DFT results

r²SCAN+rVV10 run on clean (10-10) surface of GaN, surface N atom (bonded to 3 Ga, and to C of the adsorbate; 0.1 Å below the adsorbate-free surface's top heavy atom) beside intact adsorbed W(CO)6, coverage 1.01 per nm² (remark: at best metastable, as a reacted form is lower) finished: min. N-Ga bond distance = 1.96 Å, longest N–Ga bond length = 2.00 Å, N–C bond length to the adsorbate = 1.38 Å